Computed values

compound, case, method, remark, C_Q(¹⁷O) [MHz]
a-InGaZnO4 model prepared by cooling at 270 K/ps, "O atom (bonded to 1 In and 2 Ga; to 1 In, 2 Ga and 1 Zn without the defect; 1.71 Å from the defect) at interstitial H (charge -1; as a hydroxyl; nearest metals Zn at 2.1 Å, Ga at 2.3 Å, Ga at 2.5 Å, In at 2.9 Å and In at 3.2 Å)", LAK on r2SCAN geometries, "such values missed their lab check; a learned potential made the glass; metals trap two of the electrons, and in HSE06 such forms are almost never as stable as charge +1; includes a lasting rearrangement of the glass; the sign means little, as η is near 1", -3.72